With PBE+D3(BJ), we obtain for a neutral Te-on-Bi antisite (site 3 of 4) in Bi4Sb2Te5Se [P3m1] (36-atom cell) a mean radial displacement of the defect's first coordination shell (positive outward) of -0.020 Å and a maximum displacement of a host atom from its unrelaxed position of 0.067 Å.
Calculations on a neutral missing Al atom in ScAlCTe [R3m] (28-site supercell) with PBEsol yield a mean radial displacement of the defect's first coordination shell (positive outward) of 0.537 Å and a maximum displacement of a host atom from its unrelaxed position of 0.537 Å.
With rVV10, we obtain for neutral Sn on the Ge site in SnGeSe2 [Pmn21] (32-site supercell) a mean radial displacement of the defect's first coordination shell (positive outward) of 0.104 Å and a maximum displacement of a host atom from its unrelaxed position of 0.129 Å.
Calculations on a neutral missing N atom (site 2 of 4) in YGaSc4N6 [P2/m] (24-site supercell) with PBE yield a mean radial displacement of the defect's first coordination shell (positive outward) of 0.076 Å and a maximum displacement of a host atom from its unrelaxed position of 0.178 Å.
Calculations on a neutral Ga vacancy (site 1 of 2) in ScGa2Al3N6 [Cm] (36-atom cell) with PBEsol yield a mean radial displacement of the defect's first coordination shell (positive outward) of 0.181 Å and a maximum displacement of a host atom from its unrelaxed position of 0.272 Å.
With PBEsol, we obtain for a neutral missing Rb atom (12-fold site) in Rb3Cr2Cl9 [P63/mmc] (28-site supercell) a mean radial displacement of the defect's first coordination shell (positive outward) of 0.002 Å and a maximum displacement of a host atom from its unrelaxed position of 0.196 Å.
With r2SCAN, we obtain for a neutral missing P atom (site 2 of 5) in In4AlP5 [Cm] (30-site supercell) a mean radial displacement of the defect's first coordination shell (positive outward) of -0.274 Å and a maximum displacement of a host atom from its unrelaxed position of 0.478 Å.
Calculations on a neutral O vacancy (next to 1 Ti and 2 Zr) in ZrTiO4 [Pmc21] (24-atom cell) with PBEsol yield a mean radial displacement of the defect's first coordination shell (positive outward) of -0.037 Å and a maximum displacement of a host atom from its unrelaxed position of 0.500 Å.
Calculations on a neutral Se-on-Sn antisite (next to 4 S and 2 Se) in Sn2SeS3 [P-3m1] (36-atom cell) with PBE+D3(BJ) yield a mean radial displacement of the defect's first coordination shell (positive outward) of -0.039 Å and a maximum displacement of a host atom from its unrelaxed position of 0.050 Å.
With PBE, we obtain for a neutral missing N atom (next to 1 Ge and 3 Si) in GeSi5N8 [R-3m] (28-site supercell) a mean radial displacement of the defect's first coordination shell (positive outward) of -0.014 Å and a maximum displacement of a host atom from its unrelaxed position of 0.228 Å.
With r2SCAN, we obtain for a neutral Ge vacancy in Ti4Si3Ge [Fmmm] (32-atom cell) a mean radial displacement of the defect's first coordination shell (positive outward) of -0.049 Å and a maximum displacement of a host atom from its unrelaxed position of 0.087 Å.
With PBE, we obtain for neutral Zr on the Nb site (site 1 of 2) in SrZrNb2O8 [C2] (24-site supercell) a mean radial displacement of the defect's first coordination shell (positive outward) of 0.131 Å and a maximum displacement of a host atom from its unrelaxed position of 0.153 Å.
With r2SCAN, we obtain for a neutral missing Co atom in CoNiSi4 [R-3m] (24-site supercell) a mean radial displacement of the defect's first coordination shell (positive outward) of -0.036 Å and a maximum displacement of a host atom from its unrelaxed position of 0.112 Å.
Calculations on neutral Zn on the Sn site in normal spinel dizinc stannate (28-site supercell) with r2SCAN yield a mean radial displacement of the defect's first coordination shell (positive outward) of 0.012 Å and a maximum displacement of a host atom from its unrelaxed position of 0.049 Å.
With PBEsol, we obtain for a neutral Mn-on-Co antisite in Mn2Co2N [Cmmm] (25-atom cell) (remark: doubtful) a mean radial displacement of the defect's first coordination shell (positive outward) of -0.037 Å and a maximum displacement of a host atom from its unrelaxed position of 0.041 Å.
Calculations on a neutral missing Br atom (site 2 of 2) in Ru2Cl3Br3 [Amm2] (32-site supercell) with rev-vdW-DF2 yield a mean radial displacement of the defect's first coordination shell (positive outward) of 0.121 Å and a maximum displacement of a host atom from its unrelaxed position of 0.185 Å.
With PBEsol, we obtain for a neutral missing O atom (site 7 of 8) in Zn2GaAl3O8 [P1] (28-site supercell) a mean radial displacement of the defect's first coordination shell (positive outward) of -0.134 Å and a maximum displacement of a host atom from its unrelaxed position of 0.221 Å.
Calculations on neutral Ge on the Te site (next to 3 Sc) in ScGe2SbTe5 [P3m1] (36-site supercell) with rev-vdW-DF2 yield a mean radial displacement of the defect's first coordination shell (positive outward) of -0.106 Å and a maximum displacement of a host atom from its unrelaxed position of 0.267 Å.
With PBEsol, we obtain for a neutral missing Ge atom (site 2 of 3) in Ge5C [I-4m2] (30-site supercell) a mean radial displacement of the defect's first coordination shell (positive outward) of -0.393 Å and a maximum displacement of a host atom from its unrelaxed position of 0.534 Å.
Calculations on a neutral missing Pt atom (next to 1 S and 5 Se) in SnPt3SSe7 [Pm] (24-site supercell) with PBE+D3(BJ) yield a mean radial displacement of the defect's first coordination shell (positive outward) of -0.098 Å and a maximum displacement of a host atom from its unrelaxed position of 0.526 Å.
Calculations on a neutral missing N atom in 2H-aluminium nitride (48-site supercell) with PBE yield a mean radial displacement of the defect's first coordination shell (positive outward) of -0.016 Å and a maximum displacement of a host atom from its unrelaxed position of 0.082 Å.
Calculations on a neutral V-on-Na antisite (site 1 of 2) in Na3VO4 [I-42m] (under +2.4% of biaxial strain in the (001) plane, 32-atom cell) with PBEsol yield a mean radial displacement of the defect's first coordination shell (positive outward) of -0.352 Å and a maximum displacement of a host atom from its unrelaxed position of 0.355 Å.
With PBE, we obtain for a neutral Te vacancy (site 3 of 4) in Ge5STe4 [Cm] (30-atom cell) a mean radial displacement of the defect's first coordination shell (positive outward) of -0.093 Å and a maximum displacement of a host atom from its unrelaxed position of 0.647 Å.
With PBEsol, we obtain for a neutral missing Cl atom (site 1 of 2) in Na3Li3Cl4I2 [P2/m] (24-site supercell) a mean radial displacement of the defect's first coordination shell (positive outward) of 0.051 Å and a maximum displacement of a host atom from its unrelaxed position of 0.164 Å.